Task: estimate the r²SCAN with semicore states result for an O atom (bonded to 1 In and 2 Ga at 1.84 to 2.15 Å) in melt-quenched amorphous InGaZnO4 (quench rate 3 K/ps) (defect-free, quenched sample 2) (remark: such values missed their lab check; a learned potential made the glass).
Answer: electric quadrupole coupling constant C_Q of the O-17 nucleus 5.10 MHz